Formula & System & Theory & Remark & log10 of the uptake rate on oxidised TiN over that on SiO$_{2}$ at 250 °C & log10 of the uptake rate on oxidised TiN over that on SiO$_{2}$ at 400 °C & log10 of the uptake rate on oxidised TiN over that on SiO$_{2}$ at 550 °C \\
\hline
TiN(111) with a monolayer of O occupying the next N sites and an H:O ratio of 1:3 in that layer, versus amorphous SiO$_{2}$ with 4.1 OH per nm² & initial uptake of MoCl5 after the inhibitor trimethoxy(propyl)silane (100 Pa; a layer with a one-molecule gap in each cell wherever it stays), p$_{precursor}$ = 10 Pa & transition-state theory on optB88-vdW//r²SCAN+rVV10 (no better than guessing on published processes) & r2SCAN+rVV10 missed its lab check on sticking probabilities; first steps on ideal surfaces, not a film's selectivity; one patch of a glass that a learned potential made; the slab has a lower form; this approach missed its lab check on selectivity; uptake on SiO2 may be too low; uptake on oxidised TiN is rough & 2.3 & 2.9 & 1.0 \\